{"compound": "monoclinic O2Zr", "system": "silicon–calcium complex (Si_Zr–Ca_Zr)", "method": "HSE06", "remark": "some electrons of Ca_Zr–Si_Zr(-3) may be the host's own", "(2-/3-) level relative to the valence band maximum [eV]": 5.14, "(2-/3-) level's depth below the conduction band minimum [eV]": 0.07}